[optB88-vdW//r2SCAN+rVV10] amorphous SiO2 surface with an OH density of 4.1 nm⁻², reaction O-H* + Ru(cymene)(chd) → O-Ru(chd)(cymene·H)* (Ru(cymene)(chd) = (1,3-cyclohexadiene)(p-cymene)ruthenium) at a full inhibitor layer of bis(dimethylamino)dimethylsilane (bound by SiMe2(NMe2)2 + H* → SiC4H12N* + C2H7N; 2.1 per nm²), less one molecule per cell,, surface cell area 1.45 nm² (remark: not checked against measurements; one patch of a glass that a learned potential made; the reference layer relaxed to a lower form; the slab has a lower form): transition-state level, with the zero of energy at the separated reactants = 0.55 eV, activation energy from the adsorbed state = 1.85 eV, ΔE_TS, inhibited minus uninhibited surface, each at its best site = 0.62 eV, energy change of reaction from isolated reactants to adsorbed products = -0.21 eV
[optB88-vdW//r2SCAN+rVV10] clean W(110), reaction HfCp(OMe)3 → C8H13HfO3* + H* (by C-H scission; HfCp(OMe)3 = (cyclopentadienyl)trimethoxohafnium) at a full inhibitor layer of aniline (bound by aniline → C6H6N* + ½ H2; 2.0 per nm²), surface cell area 1.48 nm² (remark: not checked against measurements): transition-state level, with the zero of energy at the separated reactants = -0.42 eV, activation energy from the adsorbed state = 0.76 eV, ΔE_TS, inhibited minus uninhibited surface, each at its best site = 2.01 eV, energy change of reaction from isolated reactants to adsorbed products = -1.23 eV
[r2SCAN on r2SCAN+rVV10 geometries] phosphosilicate glass with one P to eight Si (modelled as Si32P4O74), reaction Si-O + NH3 → Si-NH2 + H-O of one molecule with one Si-O bond, at one 1.62 Å bond picked as typical, with the attacked Si bonded to 4 O, and the leaving O to 2 Si at an angle of 131° to the bond (remark: barely checked against measurements; the glass is a bond-switching model; probably about 0.2 eV too low, to judge by coupled cluster on molecules): transition state energy E_TS (referenced to the free gas and pristine glass) = 1.86 eV, reaction barrier measured from the molecule's most stable state beside the bond = 1.89 eV
[rev-vdW-DF2//r2SCAN+rVV10] clean Si(001)-2×1, reaction BH3(g) → BH2* + H* (dissociative adsorption; BH2 goes to the Sb atom and H to the Si atom) at the two atoms of one dimer (bare Si and bare Sb), 2.36 nm² cell (remark: r2SCAN+rVV10 missed its lab check on barriers; a higher saddle may lie on the way): ΔE‡ measured from the infinitely separated reactants = -0.59 eV
[optB88-vdW//r2SCAN+rVV10] clean TiN(100), reaction MoCl5 → MoCl4* + Cl* at a full inhibitor layer of hexanethiol (bound by HexSH → C6H13S* + ½ H2; 5.6 per nm²), surface cell area 1.78 nm² (remark: not checked against measurements; from a constrained structure, not a true saddle; the inhibitors move aside, over an unknown barrier; the top may be a constrained point on the way into the layer): transition-state level, with the zero of energy at the separated reactants = 2.28 eV, ΔE_TS, inhibited minus uninhibited surface, each at its best site = 7.35 eV
[HSE06-D3(BJ)//r2SCAN+rVV10] amorphous Al2O3 surface with an OH density of 7.2 nm⁻², reaction [C4H12NSi]* + Mo(CO)6 → [C4H12NSi]Mo(CO)5* + CO at a full inhibitor layer of bis(dimethylamino)dimethylsilane (bound by SiMe2(NMe2)2 + H* → SiC4H12N* + C2H7N; 1.8 per nm²), surface cell area 1.11 nm² (remark: not checked against measurements; an unconfirmed saddle; one patch of a glass that a learned potential made; the slab has a lower form): transition-state level, with the zero of energy at the separated reactants = 1.37 eV, activation energy from the adsorbed state = 1.95 eV
[PBE0-D3(BJ) on r2SCAN+rVV10 geometries] amorphous SiO2 with one OH group to six Si (modelled as Si36O75H6), reaction Si-O + HCl → Si-Cl + H-O of one molecule with one Si-O bond, at one 1.6 Å bond picked as typical, with the attacked Si bonded to 4 O, and the leaving O to 2 Si at an angle of 150° to the bond (remark: barely checked against measurements; the glass is a bond-switching model; probably about 0.2 eV too low, to judge by coupled cluster on molecules): transition state energy E_TS (referenced to the free gas and pristine glass) = 1.72 eV, reaction barrier measured from the molecule's most stable state beside the bond = 2.15 eV
[r2SCAN+rVV10] amorphous HfO2 surface with an OH density of 6.7 nm⁻², reaction O-[C3H9Si]* + HfCp2Cl2 → O-Hf(C5H5)2Cl* + [C3H9Si]Cl (HfCp2Cl2 = dichlorobis(cyclopentadienyl)hafnium) at a full inhibitor layer of (dimethylamino)trimethylsilane (bound by SiMe3(NMe2) + H* → SiC3H9* + C2H7N; 2.5 per nm²), surface cell area 1.19 nm² (remark: not checked against measurements; a higher saddle may lie on the way; an unconfirmed saddle; one patch of a glass that a learned potential made): transition-state level, with the zero of energy at the separated reactants = 2.65 eV, activation energy from the adsorbed state = 3.44 eV
[r2SCAN on r2SCAN+rVV10 geometries] non-crystalline SiCN hydrogenated to 39 at.% H (cell formula Si36N22C28H54), reaction Si-N + HF → Si-F + H-N of one molecule with one Si-N bond, minimum over the sampled bonds of this type (remark: barely checked against measurements; the glass is a bond-switching model; probably about 0.2 eV too low, to judge by coupled cluster on molecules; the molecule may have easier ways to react): transition state energy E_TS (referenced to the free gas and pristine glass) = -0.19 eV
[rev-vdW-DF2//r2SCAN+rVV10] hydroxylated monoclinic ZrO2(-111), with 4.5 bridging OH per nm², reaction HfCl4 → HfCl3* + Cl*, 1.33 nm² cell (remark: r2SCAN+rVV10 missed its lab check on barriers; an unconfirmed saddle; the saddle may be that of another motion): transition-state level, with the zero of energy at the separated reactants = -1.68 eV
[rev-vdW-DF2//r2SCAN+rVV10] amorphous Si3N4 surface with 4.3 NH2 nm⁻² and 4.3 NH nm⁻², reaction [C2H3O2]* + MoOF4 → F* + [C2H3O2]MoOF3 at a full inhibitor layer of acetic acid (bound by AcOH + NH2* → C2H3O2* + NH3; 4.3 per nm²), less one molecule per cell,, surface cell area 1.16 nm² (remark: not checked against measurements; from a constrained structure, not a true saddle; its edge-sharing tetrahedra may be unusually reactive; one patch of a glass that a learned potential made; the slab has a lower form): transition-state level, with the zero of energy at the separated reactants = 0.68 eV, activation energy from the adsorbed state = 1.74 eV
[optB88-vdW//r2SCAN+rVV10] bare Ru(0001), reaction HfCpCl3 → Hf(C5H5)Cl2* + Cl* (HfCpCl3 = trichloro(cyclopentadienyl)hafnium) at a full inhibitor layer of acetic acid (bound by AcOH → C2H3O2* + ½ H2; 7.6 per nm²), 1.57 nm² cell (remark: not checked against measurements; from a constrained structure, not a true saddle; the inhibitors move aside, over an unknown barrier): transition-state level, with the zero of energy at the separated reactants = 4.84 eV, activation energy from the adsorbed state = 5.40 eV, ΔE_TS, inhibited minus uninhibited surface, each at its best site = 7.13 eV
[r2SCAN+rVV10] clean Pt(111), reaction [C4H9S]* + MoO2Cl2 → Cl* + [C4H9S]MoO2Cl at a full inhibitor layer of butanethiol (bound by BuSH → C4H9S* + ½ H2; 5.4 per nm²), surface cell area 1.67 nm² (remark: not checked against measurements; from a constrained structure, not a true saddle; the top may be a constrained point on the way into the layer): transition-state level, with the zero of energy at the separated reactants = 0.99 eV
[r2SCAN+rVV10] clean Cu(111), reaction [C2H3O2]* + Ru(dmbd)(CO)3 → [C2H3O2]Ru(dmbd)(CO)2* + CO (Ru(dmbd)(CO)3 = tricarbonyl(2,3-dimethylbutadiene)ruthenium) at a full inhibitor layer of acetic acid (bound by AcOH → C2H3O2* + ½ H2; 6.7 per nm²), surface cell area 1.48 nm² (remark: not checked against measurements; an unconfirmed saddle): transition-state level, with the zero of energy at the separated reactants = 1.52 eV, activation energy from the adsorbed state = 1.96 eV
[rev-vdW-DF2//r2SCAN+rVV10] amorphous Ta2O5 surface with an OH density of 4.7 nm⁻², reaction O-H* + MoO2Cl2 → O-MoO2Cl* + HCl at a full inhibitor layer of bis(dimethylamino)dimethylsilane (bound by SiMe2(NMe2)2 + H* → SiC4H12N* + C2H7N; 3.1 per nm²), less one molecule per cell,, surface cell area 1.27 nm² (remark: not checked against measurements; one patch of a glass that a learned potential made; the slab has a lower form): transition-state level, with the zero of energy at the separated reactants = 0.06 eV, activation energy from the adsorbed state = 0.46 eV, ΔE_TS, inhibited minus uninhibited surface, each at its best site = 1.20 eV, energy change of reaction from isolated reactants to adsorbed products = -0.40 eV, ΔE, separated reactants → separated products = -0.17 eV
[r2SCAN on r2SCAN+rVV10 geometries] hydrogenated amorphous silicon carbide (SiC:H) with 42% H (modelled as Si40C44H60), reaction Si-CH3 + HF → Si-F + CH4 of one molecule with one Si-CH3 bond, lowest found in a search over such bonds (remark: barely checked against measurements; the glass is a bond-switching model; probably about 0.2 eV too low, to judge by coupled cluster on molecules): transition state energy E_TS (referenced to the free gas and pristine glass) = 1.26 eV
[r2SCAN+rVV10] amorphous CaMgSi2O6 network, reaction Ca-O + H2O → Ca-OH + H-O of one molecule with one Ca-O bond, one representative bond of length 2.27 Å between the attacked Ca (bound to 6 O) and the departing O (bound to 1 Si and 2 Ca, at 117° and 135° to the bond) (remark: barely checked against measurements; a learned potential made the glass; other bonds change too; probably about 0.2 eV too low, to judge by coupled cluster on molecules; the search is unsure in glasses with a metal; the attacked bond doesn't fully break): transition state energy E_TS (referenced to the free gas and pristine glass) = 1.20 eV
[rev-vdW-DF2//r2SCAN+rVV10] clean Mo(110), reaction AlEt3 → AlEt2* + Et* (AlEt3 = triethylaluminium) at a full inhibitor layer of butanethiol (bound by BuSH → C4H9S* + ½ H2; 5.9 per nm²), surface cell area 1.54 nm² (remark: not checked against measurements; a higher saddle may lie on the way; an unconfirmed saddle; the inhibitors move aside, over an unknown barrier): transition-state level, with the zero of energy at the separated reactants = 2.88 eV, activation energy from the adsorbed state = 3.37 eV, ΔE_TS, inhibited minus uninhibited surface, each at its best site = 5.04 eV
[r2SCAN on r2SCAN+rVV10 geometries] amorphous Hf2Si2O5N2 network, reaction Si-N + NH3 → Si-NH2 + H-N of one molecule with one Si-N bond, minimum over the sampled bonds of this type (remark: barely checked against measurements; a learned potential made the glass; probably about 0.2 eV too low, to judge by coupled cluster on molecules; the search is unsure in glasses with a metal; a higher saddle may lie on the way): transition state energy E_TS (referenced to the free gas and pristine glass) = 0.12 eV
[optB88-vdW//r2SCAN+rVV10] amorphous MoO3 with an OH density of 4.1 nm⁻², as a model of native Mo oxide, reaction O-H* + MoCl5 → O-MoCl4* + HCl at a full inhibitor layer of ethanol (bound by EtOH + OH* → C2H5O* + H2O; 3.4 per nm²), surface cell area 1.46 nm² (remark: not checked against measurements; from a constrained structure, not a true saddle; one patch of a glass that a learned potential made; the products lie above the transition state): transition-state level, with the zero of energy at the separated reactants = -0.66 eV, ΔE_TS, inhibited minus uninhibited surface, each at its best site = -0.22 eV